Ge(100)-(2×1):Cl (one Cl per dimer atom) with 3.1 O per nm² adsorbed, 1.28 nm² cell; r2SCAN+rVV10 (remark: a rebuilt layer, which a real surface needn't reach; from a provisional projection); initial mean ICOHP of intact Ge–Ge backbonds, surface Ge later bonded to 1 added O -5.18 eV; average back-bond ICOHP to Ge after surface modification (unbroken bonds, surface Ge with 1 added O) -5.31 eV